DFT results

## MeOH adsorbed on α-cristobalite SiO2(101) with 4.9 Cl per nm², coverage 0.61 per nm², intact
RPBE-D3//r2SCAN+rVV10 results
remark: not checked against measurements
adsorption energy E_ads (negative = exothermic): -0.27 eV

## atomic H adsorbed on amorphous Si3N4 with 4.3 NH2 and 4.3 NH per nm², coverage 0.86 per nm²
r2SCAN+rVV10 results
remark: not checked against measurements; a self-trapped state could be lower; one small patch, and a learned potential made the glass; the surface is metastable, as it has a lower form
adsorption energy E_ads (negative = exothermic): -0.40 eV
adsorption energy referenced to half a gas-phase H2 molecule: 1.94 eV

## AlClF2 adsorbed on Al-terminated D023-ZrAl3(110)
optB88-vdW//rev-vdW-DF2 results
remark: the same calculation in rev-vdW-DF2 missed its lab check
E_ads (negative if bound): -2.34 eV
energy of formation from Al(s), HCl(g), HF(g) and H2(g): -6.15 eV

## CH3CHCH2 adsorbed on Si-terminated PtSi(011) (axes b < a < c) precovered with 15.8 Si per nm², 1.58 nm² cell
r2SCAN+rVV10//rev-vdW-DF2 results
remark: the same calculation in rev-vdW-DF2 missed its lab check on clean surfaces; the surface itself rearranges; the search may have missed a lower arrangement of the layer
E_ads (negative if bound): -2.03 eV
adsorption energy relative to that on the clean surface (positive = destabilized): 0.03 eV

## adsorbed N2H4 on Ru(0001) bearing 2.0 preadsorbed trimethylenemethane (tmm) units per nm², 1.02 nm² cell, tmm: trimethylenemethane
optB88-vdW//rev-vdW-DF2 results
remark: the same calculation in rev-vdW-DF2 missed its lab check on clean surfaces
E_ads (negative if bound): -1.30 eV
adsorption energy relative to that on the clean surface (positive = destabilized): 0.38 eV

## N2* on hfac-precovered Rh(111) (1.3 hfac/nm²), 1.57 nm² cell, hfac: hexafluoroacetylacetonate
RPBE//rev-vdW-DF2 results
remark: the same calculation in rev-vdW-DF2 missed its lab check on clean surfaces
E_ads (negative if bound): -0.14 eV

## Al(CH3)3 adsorbed on Al/Ni-terminated NiAl(110) precovered with 3.2 PF3 per nm², 0.94 nm² cell
r2SCAN+rVV10//rev-vdW-DF2 results
remark: the same calculation in rev-vdW-DF2 missed its lab check on clean surfaces; it may split as it lands
E_ads (negative if bound): -0.75 eV
adsorption energy relative to that on the clean surface (positive = destabilized): 0.34 eV

## Al(N(CH3)2)3 adsorbed on Al-terminated θ-CuAl2(001) precovered with 3.3 (Cp) per nm², lateral cell area: 1.83 nm²
RPBE//rev-vdW-DF2 results
remark: the same calculation in rev-vdW-DF2 missed its lab check on clean surfaces
E_ads (negative if bound): 0.54 eV

## Al(C2H5)3 on Al/Ru-terminated RuAl(110)
rev-vdW-DF2 results
remark: this method missed its lab check
E_ads (negative if bound): -2.38 eV
E_form (ref. Al(s), CH4(g), H2(g)): 2.03 eV

## SiH2Cl2 adsorbed at Ni/Si-terminated NiSi(111) with 1.3 nm⁻² of pre-adsorbed iPr-amd, 1.54 nm² cell, iPr-amd: N,N'-diisopropylacetamidinate
RPBE//rev-vdW-DF2 results
remark: the same calculation in rev-vdW-DF2 missed its lab check on clean surfaces
E_ads (negative if bound): 0.31 eV

## Cl-precovered Mo(110) (8.9 Cl per nm²) with adsorbed CH3CH2I, lateral cell area: 1.12 nm²
r2SCAN+rVV10//rev-vdW-DF2 results
remark: the same calculation in rev-vdW-DF2 missed its lab check on clean surfaces
E_ads (negative if bound): -0.37 eV

## BCl3 adsorption on fluorinated bixbyite Y2O3(111), F coverage 9.3 nm⁻², intact molecule, surface coverage 0.52 nm^-2
ωB97M-V//r2SCAN+rVV10 results
remark: not checked against measurements; one of several forms of this termination
adsorption energy E_ads (negative = exothermic): -2.87 eV

## Ta(NtBu)(NEt2)3 adsorbed on chlorinated monoclinic HfO2(-111), with 2.3 terminal Cl and 6.9 bridging Cl per nm², coverage 0.57 per nm², intact
HSE06-D3//r2SCAN+rVV10 results
remark: not checked against measurements
adsorption energy E_ads (negative = exothermic): -1.22 eV

## pyridine on the bare NiO(100) surface, intact molecule, surface coverage 0.73 nm^-2
RPBE-D3//r2SCAN+rVV10 results
remark: not checked against measurements; no Hubbard U
adsorption energy E_ads (negative = exothermic): -1.15 eV

## CH3 adsorbed on Ir(100)
r2SCAN+rVV10//rev-vdW-DF2 results
remark: the same calculation in rev-vdW-DF2 missed its lab check
E_ads (negative if bound): -2.38 eV
formation energy with CH4(g) and H2(g) as reference states: -0.03 eV

## HCN adsorbed on a silicon-terminated Mo3Si(110) slab precovered with 11.8 nitrogen atoms per nm², lateral cell area: 1.35 nm²
r2SCAN+rVV10//rev-vdW-DF2 results
remark: the same calculation in rev-vdW-DF2 missed its lab check on clean surfaces; the surface itself rearranges; the layer rearranges into a higher form than its reference, and a lower one may exist; the layer has a lower arrangement that the search missed; may include a further rebuilding of the surface
E_ads (negative if bound): -2.09 eV
adsorption energy relative to that on the clean surface (positive = destabilized): -0.50 eV